triclinic C4H6ON2S2 [P-1, no. 2]; r2SCAN+rVV10; E_f: -0.11 eV/atom
cubic Ba6 Np1 O8 [Fm-3m, no. 225]; DFT-r2SCAN; E_f: -2.96 eV/atom
tetragonal Co2 Nb2 O8 Sr1 [I41/acd, no. 142]; r2SCAN+U; E_f: -2.50 eV/atom
Sr7Mg16CdP16 [Cm], no spin; r2SCANh; E_f: -1.08 eV/atom
rhombohedral I1 S1 Sm1 [R-3m, no. 166]; optB86b-vdW; E_f: -1.86 eV/atom
chalcopyrite LiInSe2; HSE06+D3; E_f: -1.01 eV/atom
La2Ni3 [Cmce]; DFT-r2SCAN; E_f: -0.27 eV/atom
La2Ag3 [Cmcm]; DFT-r2SCAN; E_f: -0.27 eV/atom
orthorhombic Ca1 In2 Se4 [Cccm, no. 66]; r2SCAN+rVV10; E_f: -1.12 eV/atom
rhombohedral Ba3 Na1 O6 V1 [R-3c, no. 167]; DFT-r2SCAN; E_f: -2.75 eV/atom
cubic Al1 Be4 Ni1 [F-43m, no. 216]; DFT-r2SCAN; E_f: -0.31 eV/atom
TbNiGe3 [Cmmm]; DFT-r2SCAN; E_f: -0.62 eV/atom
orthorhombic Al1 Ge1 La3 [Pmc21, no. 26]; DFT-PBEsol; E_f: -0.52 eV/atom
orthorhombic C1 N3 Zr4 [Cmmm, no. 65]; DFT-r2SCAN; E_f: -1.74 eV/atom
cubic Ba3 Bi1 O1 [Pm-3m, no. 221]; DFT-r2SCAN; E_f: -1.70 eV/atom
Cu2InGaTe4 [I-4]; r2SCAN+rVV10; E_f: -0.32 eV/atom
rhombohedral Bi3 Fe3 O12 Sr1 Ti1 [R3, no. 146]; r2SCAN+U; E_f: -2.00 eV/atom
Er6Ag2In [Immm]; DFT-r2SCAN; E_f: -0.28 eV/atom
hexagonal Hf1 Si2 [P6422, no. 181]; DFT-r2SCAN; E_f: -0.46 eV/atom
Ag12Zn11AuIn12Se36 [Cm]; r2SCAN+rVV10; E_f: -0.56 eV/atom
monoclinic Te2 Y1 [C2/m, no. 12]; DFT-r2SCAN; E_f: -1.36 eV/atom
RaMn23F48 [P1]; r2SCAN+U; E_f: -2.98 eV/atom
hexagonal Al4 La1 Mg1 [P6/mmm, no. 191]; DFT-r2SCAN; E_f: -0.33 eV/atom
La8Hf15Ir16Hg [P-4m2], no spin; DFT-r2SCAN; E_f: -0.87 eV/atom
Mn2Sc2O7 [Fd-3m]; DFT-r2SCAN; E_f: -2.88 eV/atom
Nb2W5Mo5 [C2/m]; DFT-r2SCAN; E_f: -0.06 eV/atom
cubic Be1 Hg3 Te4 [P-43m, no. 215]; r2SCAN+rVV10; E_f: -0.21 eV/atom
rhombohedral Mg3 Mo1 O6 [R3, no. 146]; DFT-r2SCAN; E_f: -2.64 eV/atom
rhombohedral Ta6 V7 [R-3m, no. 166]; DFT-r2SCAN; E_f: -0.09 eV/atom
GaGeSe [R-3m]; r2SCAN+D4; E_f: -0.45 eV/atom
ZrSnO3 [R-3]; DFT-r2SCAN; E_f: -2.68 eV/atom
tetragonal Ag1 Al1 Mg2 Te4 [I-42m, no. 121]; r2SCAN+rVV10; E_f: -0.71 eV/atom